First-principles data

| formula | space group | case | method | remark | result |
|---|---|---|---|---|---|
| pair of neutral Li and Se atoms in vacuum | - | lowest-energy electronic solution found | scalar-relativistic r2SCAN | - | E_HOMO at R = 0.8 Å -4.22 eV; E_HOMO at R = 0.9 Å -4.18 eV; E_HOMO at R = 1 Å -4.18 eV; E_HOMO at R = 1.1 Å -4.39 eV; E_HOMO at R = 1.2 Å -4.99 eV; E_HOMO at R = 1.3 Å -5.64 eV |
| 4H-SiC | P63mc | B on C's site next to F on C's site, 4H polytype, charge +1, spin 1/2, on the quasi-cubic site of C and the quasi-cubic site of C, about C1 symmetry, nucleus: F with 2 Si at 1.84 to 1.86 Å, part of the defect, 2.54 Å from the atom with the most spin | PBEsol on HSE06 geometries | this charge is never the stable one; in a test radical the isotropic part was over 25% off the all-electron value | isotropic ¹⁹F hyperfine coupling constant 1499 MHz; anisotropic hf coupling A_aniso of ¹⁹F (A∥ = A_iso + 2A_aniso) 49.0 MHz |
| tetragonal germania | - | P(O) | DD-RSH-CAM | a further charge may be stable; this method missed its lab check | most positive stable charge state 5 e; lowest stable charge state q -1 e |
| CH2CC(ads) → CHCC(ads) + H(ads) on Si-terminated PtSi(011) (axes b < a < c) | - | - | optB88-vdW//rev-vdW-DF2 | not checked against measurements | reaction energy with each species adsorbed separately 0.75 eV |
| aqueous [Fe(C2HO4)(H2O)5]²⁺ | - | octahedral, sextet, ligand bound by 1 carboxyl O, protonated at carboxyl O; ligand, in any protonation state: oxalate | B3LYP-D4/C-PCM with no outer waters | - | highest harmonic frequency 3800 cm^-1 |
| 180° ferroelectric domain wall parallel to (110) in the polar orthorhombic (Pca2_1) phase of ZrO2 | - | with the tetragonal pattern kept and the polar layers in register | GGA-PBEsol | not checked against measurements | domain wall energy 270.2 mJ/m²; wall-migration barrier for the entire wall advancing one step, each O staying in its own cation tetrahedron 39.8 mJ/m²; cross-wall polarization change (O staying in its cation tetrahedron) 108.8 μC cm⁻² |
| non-crystalline InGaZnO4 | - | Zn atom (bonded to 4 O; 3.63 Å from the defect) at interstitial H (charge +1; as a hydroxyl; nearest metals Ga at 2.5 Å, Zn at 2.5 Å, Zn at 2.7 Å, Ga at 2.8 Å and Ga at 3.0 Å) | r2SCAN meta-GGA | such values missed their lab check; a learned potential made the glass; includes a lasting rearrangement of the glass; the sign means little, as η is near 1 | ⁶⁷Zn C_Q -19.5 MHz; η (EFG) 0.92 |
| the aqueous cleavage of the Si-Ge bond of Si(GeH3)F2-GeH3 (a cluster model of SiGe) by F⁻ | - | 3 further explicit waters, etchant at 1 mol/L, associative path | ωB97M-V/C-PCM//B3LYP-D4 | this method missed its lab check; no saddle was found, so a constrained structure stands in for it; in ωB97M-V/SMD it lies below a neighboring minimum, so is no barrier from that side | free energy of the Si–O bond-forming transition state TS3 relative to the isolated reactants at 25 °C 16.3 kJ/mol |